Simulation summary

1. Ti<sub>2</sub>CS<sub>2</sub> in #139, -1% (001) biaxial strain: DFT (LDA) (remark: doubtful) DOS within ~0.2 eV of E<sub>F</sub> 0.265 states/eV per atom
2. MoP<sub>2</sub> in #36, +4.5% [100]/[010] shear strain: DFT-PBEsol DOS within ~0.2 eV of E<sub>F</sub> 0.167 states/eV per atom, elastic strain energy 11.66 meV atom⁻¹, τ<sub>shear</sub> 5.754 GPa
3. ZnSiN<sub>2</sub> in #187: DFT-r2SCAN (remark: doubtful) DOS within ~0.2 eV of E<sub>F</sub> 0.078 states/eV per atom
4. TaGa<sub>3</sub> in #139: DFT (LDA) DOS within ~0.2 eV of E<sub>F</sub> 0.210 states/eV per atom
5. HfCrCN in #160, fixed HfWCN cell: vdW-DF-cx DOS within ~0.2 eV of E<sub>F</sub> 0.457 states/eV per atom, mean Fermi velocity ⟨v<sub>F</sub>⟩ 2.946 10⁵ m/s, spin polarisation in the vicinity of the Fermi level 57.67 %, largest local spin magnetic moment μ<sub>spin</sub> 2.538 Bohr magnetons
6. SrPd<sub>2</sub>As<sub>2</sub> in #129: DFT-r2SCAN DOS within ~0.2 eV of E<sub>F</sub> 0.469 states/eV per atom
7. PtRhCo2 in R-3m: DFT-PBE DOS within ~0.2 eV of E<sub>F</sub> 1.183 states/eV per atom, mean Fermi velocity ⟨v<sub>F</sub>⟩ 3.437 10⁵ m/s, spin polarisation in the vicinity of the Fermi level -50.94 %, largest local spin magnetic moment μ<sub>spin</sub> 1.960 Bohr magnetons
8. Ni<sub>2</sub>Ge in #194, fixed Ni<sub>2</sub>Si cell: revPBE DOS within ~0.2 eV of E<sub>F</sub> 0.548 states/eV per atom, largest local spin magnetic moment μ<sub>spin</sub> 0.000 Bohr magnetons
9. CoI<sub>2</sub> in #164, at 2 GPa: DFT (LDA) DOS within ~0.2 eV of E<sub>F</sub> 0.784 states/eV per atom, mean Fermi velocity ⟨v<sub>F</sub>⟩ 2.718 10⁵ m/s, spin polarisation in the vicinity of the Fermi level 84.70 %, largest local spin magnetic moment μ<sub>spin</sub> 0.843 Bohr magnetons
10. Co3Mn in Pm-3m: DFT-PBE (remark: doubtful) DOS within ~0.2 eV of E<sub>F</sub> 2.049 states/eV per atom, mean Fermi velocity ⟨v<sub>F</sub>⟩ 2.074 10⁵ m/s
11. Ni<sub>2</sub>PtCuAl<sub>2</sub> in #115: PW91 DOS within ~0.2 eV of E<sub>F</sub> 0.611 states/eV per atom
12. Ir<sub>2</sub>RhAl<sub>3</sub> in #123: DFT-PBE (remark: doubtful) DOS within ~0.2 eV of E<sub>F</sub> 0.256 states/eV per atom
13. L1₁-ordered CuPt, fixed NiPt cell: DFT-PBE (remark: doubtful) DOS within ~0.2 eV of E<sub>F</sub> 0.401 states/eV per atom
14. YZnTlC2 in P-4m2: LDA (VWN) (remark: doubtful) DOS within ~0.2 eV of E<sub>F</sub> 0.419 states/eV per atom
15. ZrTiSi2 in Pmn21: DFT (LDA) DOS within ~0.2 eV of E<sub>F</sub> 0.312 states/eV per atom
16. Nb<sub>2</sub>CO<sub>2</sub>, sheet, +2% in-plane biaxial strain: DFT-PBEsol DOS within ~0.2 eV of E<sub>F</sub> 0.197 states/eV per atom, elastic strain energy 15.12 meV atom⁻¹, mean in-plane stress (σ<sub>xx</sub> + σ<sub>yy</sub>)/2 (negative in compression) 7.283 N/m
17. Fe<sub>6</sub>CoPt in #123, -0.8% (100) biaxial strain: DFT-PBEsol DOS within ~0.2 eV of E<sub>F</sub> 0.644 states/eV per atom, spin polarisation in the vicinity of the Fermi level -36.70 %, largest local spin magnetic moment μ<sub>spin</sub> 2.684 Bohr magnetons, elastic strain energy 2.038 meV atom⁻¹, mean biaxial stress (tension positive) -3.306 GPa
18. GaSbBr in #164, fixed GaSbI cell: r2SCAN+rVV10 DOS within ~0.2 eV of E<sub>F</sub> 0.446 states/eV per atom
19. FeNi<sub>3</sub>B<sub>4</sub> in #8: DFT-PBE DOS within ~0.2 eV of E<sub>F</sub> 0.370 states/eV per atom, spin polarisation in the vicinity of the Fermi level 13.68 %, largest local spin magnetic moment μ<sub>spin</sub> 0.721 Bohr magnetons
20. PbSrGe<sub>2</sub>O<sub>6</sub> in #123: DFT-PBE (remark: doubtful) DOS within ~0.2 eV of E<sub>F</sub> 0.027 states/eV per atom
21. NbCu2 in P6422: DFT-PBE DOS within ~0.2 eV of E<sub>F</sub> 0.677 states/eV per atom
22. TaVN<sub>2</sub> in #156: DFT-PBE DOS within ~0.2 eV of E<sub>F</sub> 0.434 states/eV per atom, mean Fermi velocity ⟨v<sub>F</sub>⟩ 2.544 10⁵ m/s
23. GeSiCSn in #160: DFT (LDA) DOS within ~0.2 eV of E<sub>F</sub> 0.375 states/eV per atom, mean Fermi velocity ⟨v<sub>F</sub>⟩ 8.095 10⁵ m/s
24. PtCu5 in Cmmm, -2% uniaxial strain along [001]: DFT-r2SCAN DOS within ~0.2 eV of E<sub>F</sub> 0.289 states/eV per atom, elastic strain energy 1.627 meV atom⁻¹, uniaxial stress (tension positive) -1.656 GPa
25. La<sub>2</sub>RuAlO<sub>6</sub> in #123, at 16 GPa: DFT-PBEsol DOS within ~0.2 eV of E<sub>F</sub> 0.328 states/eV per atom
26. GeWS<sub>2</sub>Te<sub>2</sub> in #156: rev-vdW-DF2 DOS within ~0.2 eV of E<sub>F</sub> 0.591 states/eV per atom
27. Mg6Zn2PN in P4/mmm: PBE+D3 DOS within ~0.2 eV of E<sub>F</sub> 0.379 states/eV per atom
28. Mg<sub>6</sub>Zn<sub>2</sub>CN in #123, +1.6% (100) biaxial strain: DFT-PBE DOS within ~0.2 eV of E<sub>F</sub> 0.330 states/eV per atom, elastic strain energy 3.076 meV atom⁻¹, mean biaxial stress (tension positive) 1.892 GPa
29. FeNbS<sub>2</sub>Se<sub>2</sub> in #187: rVV10 DOS within ~0.2 eV of E<sub>F</sub> 0.708 states/eV per atom, spin polarisation in the vicinity of the Fermi level -16.60 %, largest local spin magnetic moment μ<sub>spin</sub> 1.631 Bohr magnetons
30. hexagonal WC in P-6m2, +3.6% shear strain between [1-100] and [11-20]: WC DOS within ~0.2 eV of E<sub>F</sub> 0.144 states/eV per atom, elastic strain energy 9.798 meV atom⁻¹, τ<sub>shear</sub> 8.703 GPa
31. NiCuAl<sub>2</sub> in #123, +1% (001) biaxial strain: DFT-PBEsol DOS within ~0.2 eV of E<sub>F</sub> 0.253 states/eV per atom
32. LiCaCu<sub>4</sub> in #65: DFT-PBEsol DOS within ~0.2 eV of E<sub>F</sub> 0.399 states/eV per atom